Relaxed structures from a DFT study of Mn on Y's site in YAl3N4 (Cm)

They can include metastable forms and reference structures, such as a clean host or a free molecule. Learned potentials proposed many of the starting structures, and made any amorphous part.

A periodic cell (Al27MnN36Y8, charge +4), relaxed in DD-RSH-CAM:
72
Lattice="0 -9.8123 0 9.1326 0 5.0285 -8.6343 -4.9061 5.0669" pbc="T T T"
N 0.061 -8.558 1.071
N 0.067 -1.253 1.075
N 0.134 -4.907 1.268
Al 2.006 -8.229 2.076
Al 1.833 -4.904 2.053
Al 2 -1.578 2.073
Al -1.453 -11.395 2.416
Al -1.457 -8.227 2.417
Al -1.361 -4.906 2.37
N -1.203 -6.59 3.33
N -1.199 -3.22 3.328
N -1.2 -9.81 3.37
N 4.712 -4.908 3.434
N 4.791 -8.187 3.491
N 4.788 -1.628 3.49
N 1.305 -8.185 3.833
N 1.305 -1.62 3.833
N 1.279 -4.903 3.905
N -4.624 -9.808 3.968
N -4.67 -6.5 4.016
N -4.665 -3.305 4.017
N 7.609 -9.811 4.228
Al 0.418 -6.552 4.337
Al 0.419 -3.255 4.337
Al 0.412 -9.81 4.403
Al -5.519 -11.439 4.48
Al -5.522 -8.18 4.481
Al 6.327 -4.904 4.467
Al 6.32 -8.033 4.565
Al -5.505 -4.902 4.637
Al 6.318 -1.775 4.564
Y -2.683 -9.815 5.043
Mn 9.083 -9.812 5.022
Y 3.21 -8.156 5.045
Y -2.673 -6.52 5.045
Y 3.186 -4.904 5.045
Y -2.67 -3.295 5.044
Y 3.208 -1.662 5.045
Y -8.595 -11.51 5.072
Y -8.597 -8.114 5.074
N 3.312 -9.815 6.35
N -2.566 -11.47 6.37
N -2.568 -8.158 6.37
N 3.284 -6.514 6.443
N 3.285 -3.301 6.447
N -5.868 -11.477 6.504
N 0.091 -9.811 6.457
N 5.977 -8.16 6.499
N -5.869 -8.143 6.504
N 0.138 -6.56 6.501
N -2.44 -4.908 6.477
N 5.979 -4.904 6.503
N 0.139 -3.252 6.502
N 5.978 -1.647 6.497
N -5.692 -4.903 6.593
Al -0.697 -4.905 7.02
Al -0.87 -11.431 7.129
Al 4.991 -9.811 7.127
Al -0.872 -8.193 7.129
Al 4.999 -6.49 7.169
Al 5.001 -3.318 7.17
Al 1.806 -12.955 7.484
Al -3.999 -11.45 7.522
Al 1.845 -9.815 7.475
Al -4.002 -8.177 7.522
Al 1.805 -6.678 7.479
Al -3.928 -4.907 7.573
N 1.978 -11.41 8.5
N 1.974 -8.218 8.5
N 1.707 -4.896 8.93
N -1.38 -11.422 9.026
N -1.382 -8.198 9.025

A periodic cell (Al27MnN36Y8, charge +4), relaxed in DD-RSH-CAM with forces of up to 0.18 eV/Å left:
72
Lattice="0 -9.8123 0 9.1326 0 5.0285 -8.6343 -4.9061 5.0669" pbc="T T T"
Y 0.053 -6.628 0.055
Y 0.053 -3.182 0.055
N 0.108 -8.543 1.293
N 0.123 -4.904 1.268
N 0.111 -1.27 1.297
Al 1.995 -8.235 2.081
Al 1.837 -4.904 2.063
Al 1.997 -1.572 2.076
Al -1.49 -8.161 2.383
Al -1.376 -4.906 2.385
Al -1.488 -1.649 2.387
N -1.148 -9.808 3.312
N -1.207 -6.581 3.347
N -1.211 -3.23 3.349
N 4.718 -4.907 3.446
N 4.764 -8.181 3.456
N 4.757 -1.633 3.459
N 1.318 -8.189 3.871
N 1.273 -4.901 3.909
N 1.304 -1.614 3.86
N -4.589 -9.81 3.983
N -4.647 -6.513 4.01
N -4.648 -3.293 4.008
Al 0.413 -6.547 4.387
Al 0.407 -3.262 4.386
Al -5.515 -11.442 4.481
Al 0.477 -9.804 4.475
Al -5.513 -8.179 4.481
Al 6.338 -8.099 4.493
Al 6.347 -4.904 4.469
Al 6.334 -1.71 4.494
Al -5.51 -4.904 4.577
Y -2.62 -9.817 5.039
Y 3.192 -4.91 5.045
Y 3.241 -8.151 5.058
Y -2.676 -6.529 5.063
Y -2.681 -3.289 5.063
Y 3.225 -1.662 5.056
N -2.571 -11.439 6.376
N 3.298 -9.816 6.368
N -2.571 -8.194 6.375
N 3.289 -6.515 6.441
N 3.291 -3.297 6.439
N -5.874 -11.473 6.506
N 0.083 -9.811 6.452
N 5.964 -8.164 6.485
N -5.875 -8.147 6.507
N 0.115 -6.562 6.474
N -2.473 -4.909 6.465
N 5.986 -4.904 6.507
N 0.12 -3.248 6.476
N 5.968 -1.643 6.485
N -5.709 -4.903 6.558
Al -0.861 -11.441 7.142
Al 4.984 -9.812 7.129
Al -0.862 -8.182 7.142
Al -0.734 -4.905 7.066
Al 5.003 -6.495 7.167
Al 5.004 -3.313 7.166
Al 1.806 -13.008 7.497
Al -4.015 -11.438 7.521
Al 1.839 -9.814 7.503
Al -4.015 -8.189 7.521
Al 1.804 -6.621 7.494
Al -3.966 -4.907 7.547
N 1.962 -11.427 8.516
N 1.962 -8.201 8.515
N 1.829 -4.906 8.653
N -1.357 -11.437 9.037
N -1.358 -8.181 9.037
N -1.223 -4.9 9.088
Mn 0.444 -4.908 9.988

A periodic cell (Al27MnN36Y8, charge +3, net moment 3 μB), relaxed in DD-RSH-CAM with forces of up to 0.16 eV/Å left:
72
Lattice="0 -9.8123 0 9.1326 0 5.0285 -8.6343 -4.9061 5.0669" pbc="T T T"
N 0.112 -8.441 1.187
N 0.112 -1.367 1.187
N 0.152 -4.908 1.28
Al 1.875 -8.256 2.058
Al 1.839 -4.906 2.066
Al 1.874 -1.55 2.058
Al -1.393 -11.385 2.419
Al -1.393 -8.238 2.419
Al -1.332 -4.907 2.387
N -1.177 -6.568 3.35
N 4.802 -4.905 3.303
N -1.175 -3.244 3.346
N -1.251 -9.811 3.447
N 4.755 -8.194 3.489
N 4.75 -1.619 3.491
N 1.283 -8.192 3.881
N 1.361 -4.903 3.945
N 1.281 -1.614 3.88
N -4.638 -9.809 3.973
N -4.625 -6.512 4.001
N -4.628 -3.295 3.998
Al 0.376 -9.809 4.442
Al 0.434 -6.542 4.398
Al 0.433 -3.266 4.397
Al -5.52 -11.452 4.463
Al -5.521 -8.167 4.462
Al 6.348 -8.118 4.53
Al 6.429 -4.903 4.514
Al 6.346 -1.689 4.529
Al -5.515 -4.904 4.584
Mn 9.112 -9.812 5.022
Y -2.64 -6.529 5.04
Y 3.316 -4.906 5.03
Y -2.642 -3.291 5.032
Y -8.588 -11.506 5.063
Y 3.185 -11.456 5.057
Y -2.726 -9.816 5.084
Y 3.189 -8.167 5.055
Y -8.584 -8.118 5.068
N -2.588 -11.478 6.404
N 3.326 -9.812 6.368
N -2.591 -8.157 6.414
N 3.295 -6.487 6.418
N 3.294 -3.326 6.42
N -5.86 -11.49 6.525
N 0.076 -9.811 6.497
N 5.993 -8.167 6.504
N -5.865 -8.13 6.524
N 0.101 -6.551 6.497
N -2.506 -4.908 6.454
N 5.983 -4.904 6.468
N 0.103 -3.259 6.499
N 5.993 -1.641 6.502
N -5.742 -4.903 6.565
Al -0.865 -11.441 7.145
Al 5.02 -9.811 7.129
Al -0.863 -8.183 7.15
Al -0.77 -4.905 7.116
Al 5.026 -6.523 7.154
Al 5.025 -3.285 7.152
Al 1.807 -13.048 7.505
Al -4.079 -11.566 7.457
Al 1.857 -9.813 7.492
Al -4.087 -8.06 7.46
Al 1.808 -6.578 7.503
Al -4.002 -4.907 7.545
N 1.989 -11.44 8.479
N 1.988 -8.185 8.478
N 1.828 -4.907 8.688
N -1.387 -11.431 9.034
N -1.383 -8.187 9.038
N -1.225 -4.902 9.117

A periodic cell (Al27MnN36Y8, charge +2, net moment 2 μB), relaxed in DD-RSH-CAM with forces of up to 0.12 eV/Å left:
72
Lattice="0 -9.8123 0 9.1326 0 5.0285 -8.6343 -4.9061 5.0669" pbc="T T T"
N 0.121 -8.439 1.18
N 0.122 -1.373 1.18
N 0.141 -4.906 1.284
Al 1.903 -8.24 2.05
Al 1.902 -1.571 2.05
Al 1.839 -4.905 2.064
Al -1.391 -11.381 2.415
Al -1.391 -8.238 2.413
Al -1.343 -4.903 2.392
N -1.23 -9.809 3.434
N -1.192 -6.579 3.351
N 4.708 -4.906 3.43
N -1.192 -3.227 3.352
N 4.772 -8.19 3.479
N 4.77 -1.62 3.48
N 1.3 -8.188 3.875
N 1.291 -4.905 3.927
N 1.297 -1.622 3.874
N -4.643 -9.811 3.966
N -4.643 -6.515 4.005
N -4.643 -3.294 4.004
Al 0.395 -9.811 4.432
Al 0.416 -6.552 4.387
Al 0.416 -3.259 4.386
Al -5.528 -11.449 4.48
Al -5.526 -8.174 4.48
Al 6.353 -8.12 4.52
Al 6.328 -4.905 4.454
Al 6.352 -1.691 4.521
Al -5.521 -4.905 4.583
Y 3.212 -8.162 5.043
Y -2.664 -6.529 5.043
Y 3.204 -4.904 5.049
Y -2.666 -3.287 5.043
Y 3.208 -1.656 5.042
Mn 9.12 -0.001 5.023
Y -8.61 -11.492 5.065
Y -2.717 -9.812 5.055
Y -8.611 -8.131 5.065
N -2.57 -11.468 6.379
N 3.325 -9.814 6.354
N -2.571 -8.159 6.381
N 3.304 -6.518 6.433
N 3.304 -3.295 6.436
N -5.858 -11.477 6.517
N 0.094 -9.812 6.485
N 6.001 -8.171 6.499
N -5.86 -8.146 6.516
N 0.121 -6.551 6.497
N -2.482 -4.908 6.452
N 5.995 -4.905 6.501
N 0.121 -3.261 6.498
N 6.001 -1.638 6.499
N -5.728 -4.905 6.563
Al -0.868 -11.44 7.132
Al 5.016 -9.81 7.125
Al -0.867 -8.183 7.132
Al -0.754 -4.906 7.114
Al 5.027 -6.516 7.156
Al 5.027 -3.294 7.155
Al 1.818 -13.024 7.51
Al -4.016 -11.461 7.522
Al 1.862 -9.811 7.487
Al -4.017 -8.163 7.522
Al 1.819 -6.597 7.508
Al -3.976 -4.906 7.547
N 1.979 -11.427 8.49
N 1.98 -8.194 8.49
N 1.826 -4.904 8.693
N -1.397 -11.432 9.021
N -1.397 -8.188 9.021
N -1.203 -4.904 9.122

A periodic cell (Al27MnN36Y8, charge +1, net moment 3 μB), relaxed in DD-RSH-CAM with forces of up to 0.17 eV/Å left:
72
Lattice="0 -9.8123 0 9.1326 0 5.0285 -8.6343 -4.9061 5.0669" pbc="T T T"
N 0.1 -8.422 1.236
N 0.101 -1.389 1.237
N 0.141 -4.906 1.273
Al 1.855 -8.248 2.06
Al 1.832 -4.905 2.066
Al 1.855 -1.563 2.06
Al -1.364 -11.38 2.429
Al -1.363 -8.239 2.429
Al -1.33 -4.903 2.401
N -1.192 -6.569 3.369
N 4.719 -4.906 3.423
N -1.191 -3.237 3.37
N -1.242 -9.809 3.474
N 4.773 -8.197 3.475
N 4.773 -1.614 3.473
N 1.295 -8.191 3.906
N 1.289 -4.906 3.93
N 1.294 -1.62 3.907
N -4.65 -9.811 3.97
N -4.641 -6.519 3.99
N -4.642 -3.29 3.99
Al 0.411 -6.551 4.416
Al 0.412 -3.26 4.416
Al -5.533 -11.455 4.472
Al 0.388 -9.812 4.462
Al -5.532 -8.168 4.471
Al 6.368 -8.143 4.509
Al -5.558 -4.905 4.527
Al 6.339 -4.905 4.453
Al 6.368 -1.668 4.508
Y 3.215 -8.162 5.042
Y -2.672 -6.528 5.04
Y 3.212 -4.905 5.035
Y -2.673 -3.287 5.039
Y 3.216 -1.653 5.04
Y -8.608 -11.52 5.073
Y -2.734 -9.812 5.073
Y -8.607 -8.104 5.073
N -2.57 -11.474 6.386
N 3.332 -9.814 6.362
N -2.57 -8.153 6.387
N 3.326 -6.524 6.405
N -2.495 -4.907 6.436
N 3.325 -3.289 6.406
N -5.863 -11.478 6.522
N 0.094 -9.812 6.501
N 6.009 -8.178 6.504
N -5.864 -8.144 6.52
N 0.118 -6.55 6.486
N 6.009 -4.904 6.499
N 0.118 -3.262 6.487
N 6.008 -1.63 6.503
N -5.754 -4.905 6.554
Al -0.86 -11.449 7.132
Al 5.026 -9.81 7.128
Al -0.86 -8.176 7.132
Al 5.038 -6.525 7.14
Al -0.765 -4.906 7.132
Al 5.037 -3.284 7.14
Al -4.022 -11.469 7.523
Al 1.867 -9.812 7.495
Al -4.022 -8.155 7.523
Al 1.842 -6.547 7.507
Al -3.991 -4.905 7.528
Al 1.841 -3.264 7.509
N 1.979 -11.443 8.485
N 1.98 -8.18 8.484
N 1.839 -4.907 8.587
N -1.392 -11.438 9.018
N -1.391 -8.183 9.019
N -1.214 -4.904 9.083
Mn 0.506 -4.907 10.063

A periodic cell (Al27MnN36Y8, net moment 4 μB), relaxed in DD-RSH-CAM with forces of up to 0.22 eV/Å left:
72
Lattice="0 -9.8123 0 9.1326 0 5.0285 -8.6343 -4.9061 5.0669" pbc="T T T"
Mn -0.021 -9.812 0.027
N 0.136 -8.383 1.264
N 0.144 -4.906 1.274
N 0.14 -1.427 1.266
Al 1.855 -8.242 2.065
Al 1.839 -4.907 2.059
Al 1.854 -1.565 2.063
Al -1.339 -8.237 2.422
Al -1.324 -4.908 2.405
Al -1.336 -1.58 2.425
N -1.185 -6.566 3.376
N 4.716 -4.903 3.425
N -1.185 -3.25 3.376
N -1.225 -9.816 3.471
N 4.743 -8.183 3.452
N 4.743 -1.629 3.453
N 1.298 -8.184 3.928
N 1.293 -4.903 3.929
N 1.297 -1.626 3.93
N -4.644 -9.809 3.968
N -4.635 -6.53 3.984
N -4.636 -3.278 3.981
Al 0.411 -6.545 4.435
Al 6.341 -4.903 4.445
Al 0.409 -3.264 4.436
Al -5.53 -11.452 4.473
Al 0.399 -9.811 4.466
Al -5.53 -8.168 4.474
Al 6.363 -8.195 4.465
Al -5.567 -4.905 4.516
Al 6.362 -1.613 4.469
Y 3.221 -8.171 5.043
Y -2.675 -6.529 5.03
Y 3.214 -4.914 5.039
Y -2.677 -3.28 5.029
Y 3.221 -1.639 5.043
Y -8.613 -11.523 5.066
Y -2.726 -9.811 5.068
Y -8.614 -8.1 5.068
N -2.571 -11.465 6.385
N 3.34 -9.812 6.373
N -2.571 -8.157 6.386
N 3.331 -6.532 6.402
N -2.535 -4.904 6.394
N 3.329 -3.287 6.398
N -5.849 -11.468 6.519
N 0.096 -9.81 6.505
N -5.852 -8.152 6.523
N 6.014 -8.178 6.509
N 0.105 -6.544 6.496
N 6.014 -4.904 6.497
N 0.106 -3.266 6.5
N 6.014 -1.63 6.502
N -5.754 -4.903 6.556
Al -0.862 -11.447 7.136
Al 5.042 -9.812 7.124
Al -0.861 -8.169 7.136
Al 5.045 -6.536 7.135
Al 5.042 -3.28 7.133
Al -0.829 -4.9 7.166
Al -4.031 -11.464 7.516
Al 1.87 -9.813 7.499
Al -4.034 -8.161 7.514
Al 1.85 -6.524 7.525
Al -4.007 -4.907 7.518
Al 1.852 -3.291 7.523
N 1.988 -11.448 8.483
N 1.987 -8.182 8.485
N 1.901 -4.911 8.586
N -1.403 -11.443 9.013
N -1.402 -8.171 9.014
N -1.322 -4.899 9.046

A periodic cell (Al27MnN36Y8, charge -1, net moment 5 μB), relaxed in DD-RSH-CAM with forces of up to 0.22 eV/Å left:
72
Lattice="0 -9.8123 0 9.1326 0 5.0285 -8.6343 -4.9061 5.0669" pbc="T T T"
N 0.146 -8.26 1.296
N 0.143 -4.907 1.292
N 0.144 -1.552 1.296
Al 1.824 -8.221 2.054
Al 1.835 -4.905 2.063
Al 1.823 -1.589 2.053
Al -1.304 -8.211 2.416
Al -1.314 -4.907 2.427
Al -1.305 -1.6 2.416
N 4.733 -8.178 3.446
N -1.204 -6.55 3.42
N 4.714 -4.907 3.428
N -1.204 -3.262 3.417
N 4.733 -1.635 3.445
N -1.215 -9.812 3.462
N 1.296 -8.181 3.949
N 1.291 -4.904 3.944
N 1.296 -1.628 3.949
N -4.635 -9.809 3.965
N -4.635 -6.532 3.978
N -4.635 -3.275 3.978
Al 6.338 -4.905 4.446
Al 0.4 -3.263 4.449
Al -5.524 -11.45 4.474
Al 0.4 -9.811 4.465
Al -5.526 -8.17 4.475
Al 6.361 -8.196 4.46
Al 0.401 -6.546 4.45
Al -5.578 -4.905 4.511
Al 6.361 -1.612 4.459
Y 3.22 -8.168 5.038
Y -2.695 -6.531 5.042
Y 3.215 -4.908 5.038
Y -2.693 -3.281 5.04
Y 3.222 -1.642 5.038
Y -8.618 -11.519 5.063
Y -2.713 -9.815 5.054
Y -8.617 -8.106 5.063
N -2.569 -11.457 6.384
N 3.354 -9.811 6.366
N -2.569 -8.17 6.383
N 3.344 -6.532 6.388
N -2.548 -4.906 6.393
N 3.342 -3.28 6.388
N -5.825 -11.452 6.521
N 0.098 -9.811 6.514
N -5.825 -8.17 6.522
N 6.015 -8.177 6.508
N 0.103 -6.542 6.508
N 6.02 -4.903 6.501
N 0.104 -3.268 6.509
N 6.016 -1.632 6.505
N -5.768 -4.905 6.559
Al -0.864 -11.452 7.137
Al 5.056 -9.811 7.121
Al -0.865 -8.17 7.138
Al 5.052 -6.536 7.13
Al 5.05 -3.271 7.131
Al -0.847 -4.905 7.177
Al -4.036 -11.459 7.511
Al 1.884 -9.813 7.496
Al -4.035 -8.167 7.511
Al 1.869 -6.521 7.526
Al -4.021 -4.906 7.517
Al 1.868 -3.293 7.527
N 2.006 -11.444 8.474
N 2.006 -8.181 8.474
N 1.946 -4.907 8.531
N -1.415 -11.444 9.006
N -1.416 -8.176 9.007
N -1.39 -4.903 9.022
Mn 0.465 -4.905 10.061

A periodic cell (Al27MnN36Y8, charge -2, net moment 4 μB), relaxed in DD-RSH-CAM with forces of up to 0.13 eV/Å left:
72
Lattice="0 -9.8123 0 9.1326 0 5.0285 -8.6343 -4.9061 5.0669" pbc="T T T"
N 0.138 -8.276 1.317
N 0.129 -4.921 1.284
N 0.133 -1.532 1.288
Al 1.813 -1.592 2.049
Al 1.821 -8.225 2.069
Al 1.825 -4.9 2.054
Al -1.327 -8.215 2.423
Al -1.315 -4.916 2.432
Al -1.305 -1.59 2.42
Al 4.525 -3.261 2.546
N 4.747 -8.18 3.444
N -1.229 -6.564 3.432
N 4.766 -4.984 3.425
N -1.182 -3.26 3.401
N 4.786 -1.56 3.444
N -1.243 -9.804 3.481
N 1.263 -11.407 3.938
N 1.255 -4.939 3.928
N -4.63 -9.813 3.961
N 1.299 -8.18 3.964
N -4.637 -6.527 3.978
N -4.63 -3.275 3.993
Al 0.427 -3.265 4.429
Al -5.521 -11.449 4.474
Al 0.388 -9.8 4.469
Al -5.536 -8.171 4.454
Al 6.371 -8.199 4.458
Al 0.387 -6.557 4.456
Al -5.578 -4.903 4.512
Al 6.354 -4.921 4.453
Al 6.378 -1.594 4.469
Y 3.24 -8.163 5.05
Y 3.211 -4.848 4.957
Y -2.673 -3.28 5.013
Y 3.221 -1.696 4.969
Y -8.604 -11.533 5.059
Y -2.73 -9.797 5.088
Y -8.592 -8.112 5.062
Y -2.71 -6.548 5.072
N -2.554 -11.475 6.372
N 3.35 -9.831 6.354
N -2.612 -8.168 6.442
N 3.339 -6.503 6.378
N -2.53 -4.89 6.379
N 3.349 -3.284 6.422
N -5.828 -11.459 6.52
N 0.084 -9.809 6.516
N -5.876 -8.165 6.456
N 6.007 -8.175 6.497
N 0.088 -6.545 6.513
N 6.033 -4.907 6.51
N 0.117 -3.267 6.506
N 6.03 -1.629 6.518
N -5.765 -4.903 6.561
Al -0.853 -11.457 7.135
Al 5.042 -9.822 7.113
Al 5.037 -6.521 7.127
Al 5.046 -3.272 7.13
Al -0.887 -8.171 7.16
Al -0.834 -4.897 7.176
Al -4.017 -11.483 7.51
Al 1.888 -9.817 7.479
Al 1.872 -6.51 7.511
Al -3.998 -4.885 7.515
Al 1.882 -3.294 7.526
N 1.999 -8.178 8.444
N 2.011 -11.44 8.477
N 1.94 -4.906 8.545
N -1.392 -11.459 9.006
N -1.406 -8.174 9.032
N -1.356 -4.892 9.026
Mn 0.476 -4.898 10.064

A periodic cell (Al27MnN36Y8, charge +4, net moment 2 μB), relaxed in DD-RSH-CAM:
72
Lattice="0 -9.8123 0 9.1326 0 5.0285 -8.6343 -4.9061 5.0669" pbc="T T T"
Mn -0.017 -9.813 0.022
N 0.095 -8.429 1.213
N 0.094 -1.383 1.211
N 0.116 -4.905 1.288
Al 1.89 -8.226 2.067
Al 1.819 -4.904 2.069
Al 1.888 -1.583 2.065
Al -1.437 -8.149 2.347
Al -1.436 -1.662 2.349
Al -1.372 -4.906 2.382
Al 4.555 -9.815 2.53
N -1.121 -9.811 3.307
N 4.795 -8.188 3.431
N -1.231 -6.582 3.38
N 4.705 -4.907 3.416
N -1.231 -3.23 3.381
N 4.789 -1.627 3.436
N 1.31 -8.182 3.904
N 1.261 -4.903 3.932
N 1.304 -1.624 3.9
N -4.569 -9.81 3.973
N -4.633 -6.507 4.015
N -4.634 -3.3 4.014
Al 0.407 -6.548 4.403
Al 6.326 -4.905 4.445
Al 0.405 -3.26 4.403
Al -5.502 -11.436 4.49
Al 0.501 -9.809 4.513
Al -5.502 -8.184 4.491
Al 6.369 -8.113 4.5
Al 6.366 -1.697 4.502
Al -5.535 -4.904 4.585
Y -8.593 -11.491 5.049
Y -2.602 -9.812 5.005
Y -8.593 -8.133 5.048
Y 3.255 -8.137 5.041
Y 3.19 -4.907 5.039
Y 3.245 -1.68 5.042
Y -2.682 -6.496 5.052
Y -2.684 -3.316 5.053
N -2.587 -11.457 6.331
N 3.316 -9.815 6.329
N -2.589 -8.167 6.332
N 3.294 -6.511 6.436
N 3.295 -3.304 6.439
N -5.873 -11.473 6.517
N 0.072 -9.81 6.461
N 5.977 -8.161 6.482
N -5.875 -8.147 6.517
N 0.096 -6.553 6.513
N 5.988 -4.905 6.499
N 0.099 -3.256 6.514
N 5.979 -1.648 6.483
N -5.754 -4.905 6.572
N -2.459 -4.907 6.612
Al -0.88 -11.437 7.131
Al 4.999 -9.812 7.113
Al -0.881 -8.184 7.131
Al 5.013 -6.497 7.156
Al -0.639 -4.905 7.207
Al 5.013 -3.312 7.156
Al 1.825 -13.005 7.515
Al -4.045 -11.437 7.487
Al 1.872 -9.813 7.483
Al -4.046 -8.189 7.488
Al 1.825 -6.62 7.513
N 2.007 -11.414 8.491
N 2.007 -8.211 8.489
N 1.813 -4.906 8.69
N -1.39 -11.429 9.003
N -1.391 -8.191 9.003
N -1.174 -4.903 9.155
